{"formula": "amorphous In-Ga-Zn oxide (In:Ga:Zn = 5:1:6)", "case": "O atom (bonded to 2 In and 1 Zn; 3.85 Å from the defect) at an O vacancy holding one H (charge -1; as H on metal; the missing O was bonded to 3 In and 1 Zn; nearest metals Zn at 1.7 Å, In at 1.9 Å, In at 2.7 Å, Zn at 3.1 Å and In at 3.2 Å)", "xc": "r²SCAN", "remark": "not checked against measurements; a learned potential made the glass; metals trap two of the electrons, and in HSE06 such forms are almost never as stable as charge +1; without the cell's charged background, about 0.2 eV higher per unit of positive charge; with the core hole its sign may differ", "initial-state O 1s core-level shift (CLS) from the mean O binding energy in the defect-free film [eV]": -0.62, "initial-state O 1s core-level shift (CLS) from the same atom's binding energy in the pristine structure [eV]": -0.21}
{"formula": "α-Al2O3", "sg": "R-3c, rhombohedral", "case": "Ca dopant on an Al site neighboring an O monovacancy, defect charge +2, electron spin 1/2, point symmetry ~C1", "xc": "r2SCAN on HSE06 geometries", "integrated spin density summed over all Al sites [electrons]": -0.02, "integrated spin density summed over all Ca sites [electrons]": 0.00, "integrated spin density summed over all O sites [electrons]": 1.02}
{"formula": "GaN", "case": "B dopant on a Ga site neighboring a Mn dopant on a Ga site, charge +2, spin 1, about Cs symmetry, nucleus: Mn with 4 N at 1.69 to 1.85 Å, part of the defect and with the most spin", "xc": "HSE", "remark": "transition-metal guests' couplings missed their lab check; the orbital term is left out, and may be large", "manganese-55 hyperfine tensor eigenvalue closest to zero [MHz]": -27.2, "⁵⁵Mn principal HFCC A_ii (intermediate in magnitude) [MHz]": -65.0, "largest-magnitude principal value of the ⁵⁵Mn hyperfine tensor [MHz]": -138, "contact hyperfine coupling of manganese-55 arising from core spin polarization [MHz]": -265}
{"formula": "fluorine-terminated germanium (110) with one Ge-F bond per top-layer atom", "case": "etch step (*Ge)(*GeF)GeF2 + HF(g) → (*GeF)GeF3 + *GeH (HF breaking the Ge-Ge back bond; once the site has reacted with 1 F2), 1.36 nm² supercell", "xc": "RPBE//r2SCAN+rVV10", "remark": "not checked against measurements", "adsorption energy E_ads before reaction (negative = exothermic) [eV]": -0.07, "energy of the product state with respect to the non-interacting reactants [eV]": -0.08, "relative energy of the product at the best site found (separated reactants as zero) [eV]": -0.69}